Calculations on Sr on Hf's site next to interstitial Cu in monoclinic HfO2 (P21/c) (charge +2, spin 1/2, about C1 symmetry, nucleus: Hf with 7 O at 2.03 to 2.26 Å, 3.12 Å from the atom with the most spin) with HSE06 (remark: the isotropic part lacks core polarization) yield a hafnium-177 hyperfine interaction tensor eigenvalue closest to zero of -6.15 MHz, an intermediate-magnitude principal value of the ¹⁷⁷Hf hyperfine tensor of -6.23 MHz and a hafnium-177 hyperfine interaction tensor eigenvalue farthest from zero of -7.11 MHz.
Calculations on Ag on Zn's site next to Si on Zn's site in wurtzite ZnO (P63mc) (charge +2, spin 1/2, about C1 symmetry) with HSE06 yield a total net spin on silver atoms of 0.42 electrons, a total net spin on oxygen atoms of 0.56 electrons, a total net spin on silicon atoms of 0.00 electrons and a total net spin on zinc atoms of 0.02 electrons.
Calculations on a surface Ru atom (bonded to 9 Ru, and to 2 C of the adsorbate; 0.1 Å above the adsorbate-free surface's top heavy atom; one of 2 alike) beside intact adsorbed CpH on bare (0001)-oriented ruthenium surface (coverage 0.99 per nm²) with r2SCAN ΔSCF on r2SCAN+rVV10 geometries (remark: its lab check passed, but had no case like this) yield a Ru 3d5/2 core-level binding energy relative to E_F (calibrated against one experimental peak) of 279.71 eV, a Ru 3d5/2 binding energy shift relative to the substrate peak of -0.29 eV, an initial-state Ru 3d5/2 chemical shift referenced to the substrate signal of -0.32 eV and a Ru 3d5/2 core-level shift from the substrate line (final-state part only) of 0.03 eV.
Calculations on an ordered monolayer of the alkyne C12H5F17 (R-C≡CH → RCC* + ½ H2, R = 1H,1H,2H,2H-perfluorodecyl) on bare (111)-oriented silver surface (3.47 molecules per nm², 1 per cell) with r2SCAN+rVV10 on rev-vdW-DF2 geometries (remark: this kind of calculation missed its lab check; such changes were mostly too negative) yield a change in work function after coating (Δφ) of 0.43 eV.
With HSE06, we obtain for the O(N)-V(B) complex in cubic boron nitride (charge 0, spin 1, about C3v symmetry, nucleus: N with 3 B at 1.51 to 1.52 Å, with the most spin, mean of 3 alike) an isotropic part of the nitrogen-14 hyperfine tensor of 26.0 MHz, a ¹⁴N dipolar HFCC A_dip (A∥ = A_iso + 2A_dip) of 14.4 MHz, a quadrupolar coupling constant C_Q for nitrogen-14 of 1.67 MHz, a quadrupole asymmetry parameter of 0.09, a Voronoi spin population of the atom of 0.540 electrons and a s-projected spin magnetization within the atom's PAW sphere of 0.025 electrons.
With harmonic transition-state theory on RPBE//rev-vdW-DF2, we obtain for SiBrI2* → SiBrI* + I* on the Si-terminated Mo5Si3(110) surface (remark: the saddle is mainly another motion than the bond's breaking; further bonds break past the saddle) a 200 °C forward rate constant, log10(k/s⁻¹) of 11.4, a 300 °C forward rate constant, log10(k/s⁻¹) of 11.7, a 400 °C forward rate constant, log10(k/s⁻¹) of 11.8 and a common logarithm of the rate constant of the back reaction in s⁻¹ per site, at 300 °C and unit coverages of -0.1.
With harmonic transition-state theory on optB88-vdW//rev-vdW-DF2, we obtain for the reaction SiH2I2* → SiH2I* + I* on Ni/Si-terminated NiSi(111) precovered with 2.6 PF3 per nm² (1.16 nm² cell) (remark: the same calculation in rev-vdW-DF2 missed its lab check on clean surfaces' barriers; it may split as it lands; the layer rearranges into a higher form than its reference, and a lower one may exist) a 200 °C forward rate constant, log10(k/s⁻¹) of 7.7, a 300 °C forward rate constant, log10(k/s⁻¹) of 8.6 and a 400 °C forward rate constant, log10(k/s⁻¹) of 9.3.
Calculations on the reaction (CH3)2NNH2* → N(CH3)2* + NH2* on Mo(110) precovered with 4.5 N(CH3)2 per nm² (1.12 nm² cell) with optB88-vdW//rev-vdW-DF2 (remark: the same calculation in rev-vdW-DF2 missed its lab check on clean surfaces' barriers; the layer rearranges into a higher form than its reference, and a lower one may exist; only an estimate, as no saddle converged) yield an activation energy (E_a) relative to the adsorbed reactant state of 0.52 eV and an E_TS(covered) − E_TS(clean), both relative to the gas phase of 1.42 eV.
With r2SCAN-D4/SMD//B3LYP-D4, we obtain for the aqueous cleavage of the Ge-Si bond of GeH2-Si on an edge of a ten-atom cage cut from silicon and capped with H, as on a (100) face, with Si elsewhere (a cluster model of SiGe) by water (3 further explicit waters, in pure water, direct path with no adduct) (remark: this method missed its lab check; in ωB97M-V/SMD it lies below a neighboring minimum, so is no barrier from that side) a TS2 free energy referenced to the free reactants (H-transfer step, T = 25 °C) of 147.8 kJ mol⁻¹.
With DD-r2SCAN, we obtain for F on O's site next to Fe on Ga's site in beta-Ga2O3 (C2/m) (in its lowest form at each charge) (remark: the supercell may bias an open shell's anisotropy; not checked against measurements) a lowest principal elastic dipole moment at charge +1 and E_F = E_v (positive sign: defect expands the lattice) of 2.5 eV, an intermediate principal value of the elastic dipole tensor (positive = expansive) for charge state +1, Fermi level at the VBM of 4.2 eV and a maximum eigenvalue of the elastic dipole tensor P_ij for q = +1 and E_F = E_VBM (positive = expansive) of 5.5 eV.
Calculations on an O atom (bonded to 1 In and 3 Zn; 2.69 Å from the defect) at an O vacancy (charge +2; the missing O was bonded to 3 In and 2 Zn; nearest metals In at 2.3 Å, Zn at 2.5 Å, In at 2.5 Å, Zn at 2.5 Å and In at 2.6 Å) in In-Ga-Zn oxide (amorphous, 4:1:1 metal atomic ratio) with r2SCAN (remark: not checked against measurements; a learned potential made the glass; includes a lasting rearrangement of the glass; without the cell's charged background, about 0.2 eV higher per unit of positive charge; with the core hole its sign may differ) yield an initial-state O 1s core-level binding energy shift relative to the O average in the defect-free film of 0.13 eV and an initial-state contribution to the O 1s binding energy shift, referenced to the same atom with no defect present of 0.38 eV.
With r2SCAN+rVV10, we obtain for (001)-oriented polar orthorhombic HfO2 (space group Pca2_1) between short-circuited titanium-terminated TiN(111) electrodes (8 cation planes thick, rock-salt TiN strained to fit the film, abrupt single-domain model, polarization counted from cubic fluorite, polarized from bottom to top, with one O moved from the film's outermost layer into the electrode at the bottom interface, one per 79 Å², neutral cell, planes counted from the interface that the polarization points away from) (remark: not checked against measurements; an electrode reconstructed; the defect may be spread over several sites) a mean cation Bader charge q_Bader in cation plane 1 of 2.20 e, a mean cation Bader charge q_Bader in cation plane 2 of 2.65 e, a mean cation Bader charge q_Bader in cation plane 3 of 2.66 e, a mean cation Bader charge q_Bader in cation plane 4 of 2.66 e, a mean cation Bader charge q_Bader in cation plane 5 of 2.66 e and a mean cation Bader charge q_Bader in cation plane 6 of 2.65 e.
Calculations on the etch step (*N)2(*NH)Si(OH) + HCl(g) → (*N)2SiCl(OH)···*NH2 (HCl adding across the Si-N back bond (to *NH)) on (0001)-oriented β-Si3N4 covered by NH2 and NH species at respective areal densities of 6.0 and 6.0 per nm² (1.50 nm² cell) with HSE06-D3(BJ)//r2SCAN+rVV10 with a ωB97M-V cluster correction (remark: not checked against measurements; a proton is already shared or passed in the adsorbed state) yield a reactant adsorption energy (negative if bound) of -0.89 eV.
Calculations on a 5-atom In cluster on Pt(111) (lowest flat-lying form) with r2SCAN+rVV10 (remark: the program warned about an electronic state) yield a shortest In-In bond length in the cluster of 3.25 Å, a minimum distance to surface Pt atoms of 2.66 Å, a Σq_Bader over the cluster atoms of 2.65 e, a net spin magnetisation of the cluster by Hirshfeld partitioning of 0.0 Bohr magnetons and a cluster–substrate binding energy excluding the relaxation of the detached cluster (positive = bound) of 15.16 eV.
Calculations on tetragonal (P42/nmc) HfO2 with La on 12.5% of the cation sites, Si on 6.25% of the cation sites and compensating vacancies on 3.12% of the O sites (stress-free, one quasi-random Hf26La4Si2O62 cell) with r2SCAN+rVV10 (remark: the tetragonal cell is distorted, and is tetragonal only on average) yield a mean BEC of La of 4.22 e, a mean BEC of Hf of 5.16 e, a mean BEC of Si of 3.60 e and a mean BEC of O of -2.55 e.
Calculations on an O atom (bonded to 3 Ga; to 2 Ga and 1 Zn without the defect; 3.98 Å from the defect) at an O vacancy (charge 0; the missing O was bonded to 2 Ga and 1 Zn; nearest metals Ga at 1.4 Å, Ga at 1.6 Å, Zn at 2.4 Å, Ga at 3.1 Å and Ga at 3.3 Å) in amorphous oxide of Ga and Zn in the atomic ratio 2:1 with r2SCAN (remark: not checked against measurements; a learned potential made the glass; with the core hole its sign may differ) yield an initial-state O 1s core-level binding energy shift relative to the O average in the defect-free film of 0.45 eV and an initial-state contribution to the O 1s binding energy shift, referenced to the same atom with no defect present of -0.43 eV.
Calculations on InAlP2 (space group P-4m2) with 12.5% of the In atoms replaced by Si (1.4×10²¹ cm⁻³) (ordered alloy, periodic array of neutral dopants, at the undoped r2SCAN lattice, no spin-orbit coupling) with HSE06 on r2SCAN geometries (remark: not checked against measurements) yield a ratio of doped to pristine band group velocity at the Fermi level, with supercell folding corrected for of 1.01, a spectral weight of the unfolded band at the Fermi surface of 84 %, a fraction of the band's weight on silicon at the Fermi surface of 8.4 % and a replaced-atom character of the undoped band at the Fermi surface of 5.5 %.
With PW6B95-D3(BJ)//ωB97X-D3(BJ), we obtain for the gas-phase protolysis Sb(N(CH3)2)3 + CH3OH → Sb(N(CH3)2)2(CH3O) + HN(CH3)2 (remark: the same calculation in ωB97M-V missed its lab check on activation energies) an enthalpy of activation at 298 K (singlet pathway, from separated reactants) of 14.2 kJ mol⁻¹.
Calculations on an added F atom (bonded to 1 C at 1.39 Å; 0.4 Å into the amorphous SiO2 from the interface at the Si face (0001) of 4H-SiC) at a regular C-C bond with added 2 F (charge 0; 0.4 Å into the 4H-SiC from the interface at the Si face (0001) of 4H-SiC) in a stack of SiO2 on the polar faces of 4H-SiC (model 4) with r2SCAN ΔSCF on HSE06 geometries (remark: atoms' shifts narrowly missed their lab check; one small model of the interface; a bond of the stack has broken; the named bond stays whole, and another breaks) yield a F 1s core-electron binding energy (CEBE) from the 4H-SiC VBM, with one-line calibration to experiment of 684.29 eV.
With HSE06 ΔSCF on r2SCAN geometries, we obtain for the point defect Sc(Ga) in zinc-blende gallium arsenide (charge 0, atom: Ga with 4 As at 2.44 to 2.46 Å, 4.0 Å from the defect) (remark: such values missed their lab check, which had only other elements; one k-point can split like atoms by about 0.3 eV) an E_B(Ga 2p) − E_B(Ga 2p, perfect crystal) of 0.01 eV.
Calculations on an O atom (bonded to 4 In at 2.12 to 2.30 Å) in amorphous oxide of In and Zn in the atomic ratio 5:1 (defect-free, quenched sample 7) with r2SCAN with semicore states (remark: such values missed their lab check; a learned potential made the glass) yield a ¹⁷O NMR quadrupolar coupling parameter C_Q of -2.26 MHz.
Calculations on the Zr(Al)-Zr(Al) complex in α-alumina (in its lowest form at each charge) with HSE06 (remark: the supercell may bias an open shell's anisotropy; not checked against measurements) yield a lowest principal elastic dipole moment at charge -1 and E_F = E_v (positive sign: defect expands the lattice) of 31.3 eV, an intermediate principal value of the elastic dipole tensor (positive = expansive) for charge state -1, Fermi level at the VBM of 42.5 eV and a maximum eigenvalue of the elastic dipole tensor P_ij for q = -1 and E_F = E_VBM (positive = expansive) of 53.6 eV.
With LAK on r2SCAN geometries, we obtain for an O atom (bonded to 1 In and 2 Ga; 3.59 Å from the defect) at an O vacancy (charge 0; the missing O was bonded to 1 In, 1 Ga and 1 Zn; nearest metals Ga at 1.7 Å, Zn at 1.7 Å, In at 2.9 Å, Ga at 3.1 Å and Ga at 3.2 Å) in In-Ga-Zn oxide (amorphous, 1:2:1 metal atomic ratio) (remark: such values missed their lab check; a learned potential made the glass; includes a lasting rearrangement of the glass) a ¹⁷O NMR quadrupolar coupling parameter C_Q of 4.25 MHz.
Calculations on an O atom (bonded to 1 In and 3 Ga; 3.97 Å from the defect) at an O vacancy holding two H (charge +2; as one H on metal and a hydroxyl; the missing O was bonded to 2 In and 1 Ga; nearest metals Ga at 1.8 Å, In at 2.3 Å, In at 2.9 Å, In at 3.7 Å and Ga at 3.7 Å) in amorphous In-Ga oxide (In:Ga = 1:1) with r2SCAN (remark: not checked against measurements; a learned potential made the glass; without the cell's charged background, about 0.2 eV higher per unit of positive charge; with the core hole its sign may differ) yield an initial-state O 1s core-level binding energy shift relative to the O average in the defect-free film of 0.04 eV and an initial-state contribution to the O 1s binding energy shift, referenced to the same atom with no defect present of 0.23 eV.